Computed values

1. Zn₂SiO₄ (space group Fddd): DFT (r2SCAN) density 3.89 g/cm³, energy above competing phases 61 meV/atom, cohesive energy 4.91 eV/atom [measured: Zn2SiO4 (willemite, R-3): density 3.9 g/cm³]
2. LaUS2 (space group R-3m): DFT (r2SCAN) volume 24 Å³/atom
3. MgKH₂F(001) (space group P4/mmm): r²SCAN+rVV10 surface energy 0.6 J/m2
4. PbThI6 (space group P-31c), Tl on Pb's site: the study of a defect (r²SCAN+rVV10, against HSE06's band edges, with one trapped carrier's self-interaction removed) defect's formation energy in mid-gap, under the growth that favours it 0.69 eV, peak energy of the emission 1.76 eV, defect's classical barrier to capture 1.87 eV
5. Zn₂BaO₃ (space group Pna2₁): DFT (r2SCAN) magnetic moment 0.0 μB/atom
6. NiGd₂ (space group P6₃/mmc): DFT (r2SCAN) (remark: the magnetic order is undecided) magnetic moment 5.1 μB/atom
7. Cd₄B₆O₁₂Te (space group I-43m): DFT (r2SCAN) density 5.29 g/cm³, energy above competing phases 61 meV/atom, cohesive energy 5.43 eV/atom
8. AgLiI₂ (space group R-3m): hybrid DFT (HSE06) calculated least direct gap 3.37 eV